First-principles data

crystal	theory	remark	result
a single Rh adatom at a B step (with a triangular microfacet), with Sb in every second site of its edge, of Rh(111)	DFT (PBEsol)	the adatom is metastable, as it's lower once it enters or rearranges the surface; the added element's arrangement is assumed	minimum Rh distance at the step's foot 2.54 angstrom; Bader charge at the foot of the step -0.08 e; absolute value of the Hirshfeld magnetic moment at the step's foot 0.00 Bohr magnetons
single Ru adatom on a single pseudomorphic layer of Rh on Cu(111)	DFT (PBEsol)	functionals disagree on its spin; the added element's arrangement is assumed	d(ad–Rh), shortest, most stable site 2.34 angstrom; perpendicular height over the clean surface's highest atom, in the most favorable site 2.03 angstrom; QTAIM (Bader) charge at the minimum-energy site 0.21 e; size of the adatom's Hirshfeld spin moment at its lowest-energy binding site 0.00 Bohr magnetons; E(hcp) − E(fcc) -0.155 eV